Simulation summary

monoclinic HfO2 (P21/c), Li on Hf's site, net spin 1 μB at charge -2 and 0 μB at charge -3 | DFT-r2SCAN (remark: one charge is never the lowest (negative U); such barriers missed their lab check, and real ones can be far lower) | classical barrier for electron capture at charge state -2 (configuration-coordinate diagram): 1.39 eV